Calculated properties

Task: estimate the r2SCAN+rVV10 result for wz-GaN with a cation-site B concentration of 12.5% (fully relaxed, single Ga$_{42}$B$_{6}$N$_{48}$ SQS).
Answer: density 6.030 g/cm³, effective polar phonon frequency (perpendicular to c) 567 cm-1 and effective polar phonon frequency (along c) 525 cm-1